First-principles data

Within r2SCAN, tetragonal ordered Hf<sub>0.5</sub>Zr<sub>2.5</sub>Ru<sub>2</sub> [P4/mmm, No. 123] is found to have a shortest Zr–Ru distance of 2.81 Å and a shortest Hf–Zr distance of 3.12 Å.
cubic rhenium cobalt boride Re<sub>2</sub>Co<sub>21</sub>B<sub>6</sub> [Fm-3m, No. 225] was studied in r2SCAN, where its Re magnetic moment equals 0.03 Bohr magnetons and its B magnetic moment equals -0.07 Bohr magnetons.